First-principles data

tetragonal Rh₂LaGe₂ (I4/mmm) / DFT (r2SCAN) / calculated density: 8.70 g/cm³ / energy above the lowest-energy combination of other phases: -48 meV/atom / cohesion energy: 5.47 eV/atom / total DOS at the Fermi energy: 0.49 per eV per atom
tetragonal SnMnTl₂Te₄ (I4̄2m) / r2SCAN with the gap of HSE06, with independent particles / imaginary part of the film's refractive index at 365 nm: 1.83 / refractive index n of the film at 365 nm: 3.48
monoclinic K₂GaCO₇P (P2₁/m) / DFT (r2SCAN) / modulus of elasticity in shear: 14 GPa / E-modulus: 38 GPa
orthorhombic Ti₂Zn₃O₇ (Cmc2₁) / an optimally tuned hybrid (PBE-based, with a spin-orbit correction) / calculated smallest vertical gap minus fundamental gap at the optimally tuned hybrid level: 0.05 eV
tetragonal MgGeAs₂ (I4̄2d) / Boltzmann equation in r2SCAN / coherence fraction κC/(κP + κC) at 300 K from r2SCAN BTE calculations: 1.00 % / ratio of largest to smallest principal lattice thermal conductivity at 300 K from the phonon Boltzmann equation at the r²SCAN level: 1.12 / minimum over directions of the lattice thermal conductivity κl at 300 K from r2SCAN Boltzmann transport: 15.24 W/mK / average frequency-normalised phonon broadening at 300 K at the r2SCAN level: 0.6 % / r²SCAN-calculated mean κph at 300 K: 15.85 W/mK
orthorhombic CuYBaS₃ (Cmcm), gap: HSE06, wavelength: 589, thickness: 500 / an independent-particle absorption spectrum (r2SCAN, shifted to HSE06's gap) / calculated absorption onset relative to the band gap: 0.64 eV / index of refraction n for 589 nm light: 2.54 / birefringence Δn at 589 nm: 0.085
tetragonal Sn₃InTe₄(111) surface (P4/mmm) / r2SCAN+rVV10 / work function φ: 4.3 eV
orthorhombic SnAsSe(001) surface (Pnna) / r2SCAN+rVV10 / specific surface energy: 0.1 J m⁻²
hexagonal TaSc₂B₆ (P6/mmm) / DFT (r2SCAN) / magnetic moment per atom: 0.0 μ_B/atom
orthorhombic Au₂SiTe₂Se (Imm2) / r2SCAN+rVV10 / modulus of elasticity in shear: 16 GPa / E-modulus: 43 GPa
MgNiGe2O6 (R3), temperature: 300, grain: 50 / DFT (r2SCAN) (remark: without scattering by spins) / phonon thermal conductivity κph in the direction where it is highest, from the Boltzmann equation with r2SCAN at 300 K: 16.82 W/mK / mean κ_lat at 300 K with no phonon–isotope scattering (r2SCAN phonon BTE): 16.54 W/mK / phononic thermal conductivity κph parallel to the crystallographic a axis at 300 K from the BTE at the r2SCAN level: 16.82 W/mK / lattice contribution to the thermal conductivity along b at 300 K (Boltzmann transport, r2SCAN meta-GGA): 16.82 W/mK / r2SCAN BTE lattice thermal conductivity along c at 300 K: 14.86 W/mK
tetragonal InCuSiS₄ (I4̄) / derived from AMSET without the carriers' screening of phonons (r2SCAN's bands fitted to HSE06's, with spin-orbit coupling), and from the phonons' Boltzmann equation (r2SCAN+rVV10) / peak p-type ZT at 600 K with the lattice thermal conductivity scaled from 300 K: 0.148